Computed values

[r2SCAN] monoclinic K4HClBr2 (space group P2/m), neutral bromine vacancy (site 2 of 2), pure-element reservoirs, 32-atom supercell: energy of formation = 4.56 eV
[r2SCAN] monoclinic Pb3Zn2S5 (space group Cm), neutral sulfur vacancy (site 1 of 5), pure-element reservoirs, 30-atom supercell: energy of formation = 3.78 eV
[rMS-RPBEl] Nb2BGe (space group P63/mmc), neutral Ge-on-B antisite, 32-atom cell, from the pure elements (remark: doubtful: it includes the strain energy of another functional's geometry): energy of formation = 2.34 eV
[rVV10] tetragonal LaNi2Si2 (space group P4/nmm), neutral silicon antisite on the nickel site (4-fold site), pure-element reservoirs, 30-atom supercell (remark: doubtful: it includes the strain energy of another functional's geometry): energy of formation = 0.40 eV
[LDA] monoclinic In5Ga3P8 (space group Cm), neutral indium vacancy (site 3 of 5), pure-element reservoirs, 32-atom supercell (remark: doubtful: it includes the strain energy of another functional's geometry): energy of formation = 4.17 eV
[PBEsol] hexagonal cadmium oxide (space group P6_3mc), neutral native cadmium interstitial, 32-atom supercell, O-rich conditions: energy of formation = 3.68 eV
[LDA] monoclinic Ge6S3Se2Te (space group Cm), neutral sulfur antisite on the selenium site (site 2 of 2), pure-element reservoirs, 36-atom supercell (remark: doubtful: it includes the strain energy of another functional's geometry): energy of formation = -0.19 eV
[r2SCAN] ScAuO3 (space group Cmmm), neutral Au vacancy (site 2 of 2), 30-atom cell, from the pure elements: energy of formation = 4.24 eV
[HSE06] monoclinic Zr2MoN3 (space group C2/m), neutral zirconium vacancy (site 1 of 2), pure-element reservoirs, 36-atom supercell (remark: doubtful: it includes the strain energy of another functional's geometry): energy of formation = 4.43 eV
[BLYP] monoclinic ScCu4Ga3O8 (space group P2/m), neutral oxygen vacancy (site 3 of 4), pure-element reservoirs, 32-atom supercell (remark: doubtful: it includes the strain energy of another functional's geometry): energy of formation = 4.44 eV
[PBEsol] rhombohedral Mg2Ti3AlS8 (space group R-3m), neutral titanium vacancy, pure-element reservoirs, 28-atom supercell: energy of formation = 4.00 eV
[LDA] rhombohedral ScIn2AlO6 (space group R3), neutral aluminum antisite on the indium site (site 2 of 2), pure-element reservoirs, 40-atom supercell (remark: doubtful: it includes the strain energy of another functional's geometry): energy of formation = -2.99 eV